Computed values

Fe3Co4Pt3 (P3m1, trigonal); MACE-MPA-0 (machine-learned potential); formation energy: 0.03 eV/atom
LaRhZn (P-62m, hexagonal); DFT (r2SCAN); formation energy: -0.69 eV/atom
CrGaAl2 (I4/mmm, tetragonal); BEEF-vdW; formation energy: -0.13 eV/atom
Rb6Bi2SC4O16 (Fd-3, cubic); DFT (PBEsol); formation energy: -1.55 eV/atom
MoW3Te8 (P-1, triclinic); BEEF-vdW (remark: doubtful: it includes the strain energy of another functional's geometry); formation energy: -0.08 eV/atom
NbRh8 (I4/mmm, tetragonal); DFT (PBEsol); formation energy: -0.22 eV/atom
cesium magnesium fluoride (Pm-3m, cubic), initialized in Pm-3m symmetry; DFT (r2SCAN); formation energy: -3.46 eV/atom
Pt7Ni4 (P-1, triclinic); DFT (r2SCAN); formation energy: -0.09 eV/atom